DFT results

HSE06 gives Ge_As in a sheet of BAs (1 of 16 replaced) (remark: doubtful: the run may have ended in a false, metastable or unconverged electronic or spin state) a calculated largest gap near E_F of 0.518 eV, a calculated energy gap between occupied and unoccupied states of 0.000 eV, a total magnetization of the cell of 1 μB and a largest single-site spin moment (m_max) of 0.212 μB.
GGA-PBEsol predicts that Ga substituting for Cd in CdMnTi2O6 (space group Pc) (1 in 4) (remark: not the ground state) has a cell parameter a of 5.187 Å, a unit-cell edge length b of 5.302 Å, a c of 9.155 Å, a mean dopant-site bond length (CN = 8) of 2.353 Å and a per-atom volume change ΔV/V_0 of -1.625 %.